{"compound": "O9 Pb3 Sn1 Ti2", "space_group": "Pm, No. 6", "method": "MACE-MPA-0 (machine-learned potential)", "min. optical phonon freq. at Γ (imag. as negative) [cm^-1]": 40.20}
{"compound": "Fe1 Mn1 Ni9 Pt1", "space_group": "Amm2, No. 38", "method": "PET-OMat-S (machine-learned potential)", "min. optical phonon freq. at Γ (imag. as negative) [cm^-1]": 87.82}